DFT results

compound & space group & theory & theoretical density [g/cm³] & energy above the convex hull of competing phases [meV atom⁻¹] & E_coh per atom [eV/atom] & total density of states (TDOS) at EF [per eV per atom] \\
\hline
NaMn5Ir4As & No. 129 & DFT (r2SCAN) & 11.42 & 26 & 4.92 & 0.40 \\